According to DFT-r2SCAN, a (001)-oriented orthorhombic Sc2Zn3 surface in Cmcm (terminated by Sc2Zn3 over Sc2Zn3) has a surface energy σ of 1.57 J m-2.
At the PBE0 level, the complex formed by silicon replacing hafnium and an oxygen vacancy in monoclinic HfO2 in P21/c shows a (+2/0) level relative to the valence band maximum of 4.40 eV, a (0/-1) level relative to the valence band maximum of 4.93 eV and a (-1/-2) level relative to the valence band maximum of 5.60 eV.
At the r2SCAN with HSE06 band edges level, aluminum replacing carbon in trigonal SiC in P3m1 (Wyckoff position 1c at (2/3, 1/3, 0.95)) (remark: further charges may be stable) shows a spectral width of the emission at T = 300 K (h⁺ capture, initial q = -1) of 0.42 eV.
At the DFT-r2SCAN level, a (101)-oriented tetragonal BeGeAs2 surface in I-42d (terminated by As over Be and, on the other side, terminated by Be over As) shows an averaged surface energy E_surf of 1.17 J m-2 and an average isotropic surface stress (positive = tensile) of 1.3 N/m.
According to DFT-r2SCAN, tetragonal CuB2O4 in I-42d has a convex hull distance ΔE_hull of 0.0 meV per atom, a cohesive energy of 6.04 eV atom⁻¹ and a D_calc of 4.01 g/cm3. Experimentally, CuB2O4 (I-42d) has a density of 3.859 g/cm³ (tetragonal).
At the DFT-r2SCAN level, the (20-1) surface of Zn3Mn3O8 in C2/m (ending in Zn over Zn and O and, on the other side, ending in Zn over O) shows an averaged surface energy E_surf of 1.22 J m-2 and an average isotropic surface stress (positive = tensile) of 1.0 N/m.
At the DFT-r2SCAN level, a (001)-oriented monoclinic Ca5Si2N6 surface in C2/m (terminated by half a plane of Ca over Si) (remark: The ionisation energy lies outside the usual range, so it may be wrong) shows a calculated surface band gap of 0.80 eV.
At the DFT-r2SCAN level, O on P's site in zinc-blende GaP in F-43m shows a (+1/0) level relative to the valence band maximum of 1.05 eV and a (0/-1) level relative to the valence band maximum of 1.21 eV. As measured, GaP (F-43m) has a defect level above the valence band of 1.4515 eV (for O, donor, photoneutralization threshold).
At the DFT-HSE06 level, a (110)-oriented monoclinic Ag3PdF7 surface in Cm (terminated by F over Ag, F and F, from the bulk band edges) shows a conduction band minimum below the vacuum level of 5.49 eV.
According to r2SCAN+rVV10, the (100) surface of Sr3InO in Pm-3m (ending in Sr2O over SrIn) has an electron work function of 2.60 eV.
At the r2SCAN with HSE06 band edges level, carbon replacing arsenic in tetragonal ordered AlAs0.5P0.5 in P-4m2 (optimal growth conditions for forming the defect) shows an energy of defect formation with the Fermi level at the gap centre of 1.26 eV.
According to r2SCAN with HSE06 band edges, germanium replacing arsenic in monoclinic IrSbAs in P21/c (optimal growth conditions for forming the defect) has a formation energy E_f of the defect with charge 0 for a Fermi level at the top of the valence band of 0.53 eV and a formation energy E_f of the defect with charge -1 for a Fermi level at the top of the valence band of 0.54 eV.